Simulation summary

clean W(110) surface, full inhibitor layer of benzaldehyde (bound by benzaldehyde → C7H5O* + ½ H2), lateral cell area 1.48 nm², 2.0 molecules per square nanometre / r²SCAN+rVV10 / mean O-W bond length to the surface 2.11 Å / mean C-W bond length to the surface 2.39 Å / mean charge of a molecule's largest adsorbed fragment from Bader analysis -2.16 e / difference in cell dipole moment, inhibited minus uninhibited surface (positive if its positive end points outward) 0.92 e Å